DFT results

| compound | symmetry | theory | E_FM − E_min (minimum over collinear and non-collinear orders) [meV per magnetic atom] |
|---|---|---|---|
| Cr₅Se₆S₂ | #164 | DFT (r2SCAN) | 12 |
| HgFe₂O₄ | #227 | r2SCAN+U | 29 |
| Ru₂O₅ | #15 | DFT (r2SCAN) | 105 |